r2SCAN+rVV10 predicts that a surface Al atom (bonded to F and 3 O, and to 2 F of the adsorbate; 3.4 Å below the adsorbate-free surface's top heavy atom) beside intact adsorbed SiF4 on amorphous Al2O3 with 7.2 F per nm² (coverage 0.90 per nm²) (remark: one small patch, and a learned potential made the glass; the surface is metastable, as it has a lower form; at best metastable, as a reacted form is lower; a bond of the surface opens) has an Al-F bond distance of 1.76 angstrom, a shortest Al–O bond length of 1.80 angstrom, a length of the longest aluminum–oxygen bond of 1.87 angstrom, a shortest Al–F_ads bond distance of 1.98 angstrom and a d_max(Al–F) to the adsorbate of 2.00 angstrom. scalar-relativistic r2SCAN predicts that a two-atom system of uncharged O and Ru in free space (lowest electronic state identified) has an ε_HOMO(R = 0.45 Å) of -4.09 eV, an ε_HOMO(R = 0.5 Å) of -4.01 eV, an ε_HOMO(R = 0.6 Å) of -3.25 eV, an ε_HOMO(R = 0.7 Å) of -3.77 eV, an ε_HOMO(R = 0.8 Å) of -3.78 eV and an ε_HOMO(R = 0.9 Å) of -3.90 eV. scalar-relativistic r2SCAN gives a two-atom system of uncharged Ne and As in free space (lowest state found, V(r)/(Z_1Z_2e²/4πε_0r)) (remark: not checked against measurements) a screening function φ(1 Å) of 0.0108, a screening function φ(1.1 Å) of 0.00738, a screening function φ(1.2 Å) of 0.00515, a screening function φ(1.3 Å) of 0.00369, a screening function φ(1.4 Å) of 0.00272 and a screening function φ(1.5 Å) of 0.00208. ωB97M-V without VV10//ωB97X-D3(BJ) gives gaseous SnF4(OMe2) (name: (dimethyl ether)tetrafluorotin) a permanent dipole moment of 6.30 D. rev-vdW-DF2 gives Ni(CH₃CH(CH₃)NC(CH₃)NC(CH₃)CH₃)/NiAl(110) (Al/Ni termination) a Bader charge on the adsorbate (net) of -1.79 e, an adsorption-induced work function change at a coverage of one adsorbate per 1.64 nm² of -0.92 eV and a maximum harmonic vibrational wavenumber of the adsorbate of 3049 1/cm. GGA-PBEsol predicts that Ni-doped polar orthorhombic Hf₀.₅Zr₀.₅O₂ (Pca2₁) with Ni on 9.38% of cation sites and charge-compensating vacancies on 4.69% of O sites (stress-free, one Zr₁₅Hf₁₄Ni₃O₆₁ SQS, homogeneous ferroelectric reversal along the tetragonal-mediated path) (remark: not checked against measurements) has an energy barrier to polarisation reversal, ΔE_b of 36.4 meV per formula unit and an energy of the switched state referenced to the as-built state, dopants staying on the same sites of 23.7 meV per formula unit. LAK on r2SCAN geometries predicts that Cd-doped InAs (F-43m, 6.25% of In sites substituted, 1.1×10²¹ cm⁻³) (without spin-orbit coupling, r2SCAN+rVV10 cell size and shape kept as before doping, periodically spaced neutral dopants) (remark: the same calculation in HSE06 missed its lab check) has a calculated band-gap change ΔE_g for jellium hole doping of the pure host to the same carrier concentration of 0.009 eV, an increase in the absorption threshold energy on adding the same number of holes to the undoped host in jellium of 0.541 eV, an optical mass m_opt with the acceptors replaced by host atoms and jellium at the same hole count of 0.521 m_0 and an unscreened plasma energy of the pristine host with as many holes and a uniform compensating background charge of 1.72 eV. LAK on r2SCAN geometries gives an In atom (bonded to 6 O; to 5 O without the defect; 3.35 Å from the defect) at interstitial H (charge -1; as a hydroxyl; nearest metals Ga at 2.3 Å, In at 2.4 Å, In at 2.6 Å, Zn at 2.7 Å and In at 2.9 Å) in a-InGaZnO (In:Ga:Zn = 2:1:2) (remark: such values missed their lab check, which had only other elements; a learned potential made the glass; metals trap two of the electrons, and in HSE06 such forms are almost never as stable as charge +1) a quadrupole coupling constant C_Q of ¹¹⁵In of -278 MHz. LDA + Kubo-Greenwood on PBEsol geometries gives chemical (antisite) disorder in nickel disilicide (NiSi₂) in Fm3̄m (S_LRO = 0.89, versus 1 for the ordered crystal and 0 for random site occupancy, static ions, orientational average) (remark: not checked against measurements) a residual resistivity ρ_0 of 59.0 μΩ·cm. DFT-LDA predicts that Ba-doped polar orthorhombic ZrO₂ (Pca2₁) with Ba on 3.12% of cation sites and charge-compensating vacancies on 1.56% of O sites ((111) film, -1% biaxial strain, Zr₃₁BaO₆₃ SQS cell, single domain, axis 1 = long axis, axis 3 ∥ P (fluorite reference)) (remark: not checked against measurements) has a C11 of 399 GPa, a C22 of 356 GPa, a C33 of 340 GPa, a C23 of 118 GPa, a C13 of 129 GPa and a C12 of 163 GPa. harmonic transition-state theory on rev-vdW-DF2 predicts that the reaction Ti(C2H5)Br3* + H* → TiBr3* + C2H6* on Al-terminated Al3Ti(110) (remark: this method missed its lab check on barriers; the program warned about an electronic state) has a lg(k_rev/s⁻¹) at 300 °C, site-normalised, unit coverages of 1.5. RPBE//r2SCAN+rVV10 gives the reaction O-HfI3* + H2O + H2O → O-HfI2(OH)* + HI + H2O (co-reactant's ligand exchange; following O-H* + HfI4 → O-HfI3* + HI; the grafted Hf is bonded to one O and one OH of the surface) on α-cristobalite SiO2(101) with 4.9 single silanols per nm² (1.63 nm² cell) (remark: not checked against measurements) a joint adsorption energy of the two molecules in the pre-reaction state, bound if negative of -0.73 eV and a reaction energy from separated reactants to separated products of -0.04 eV.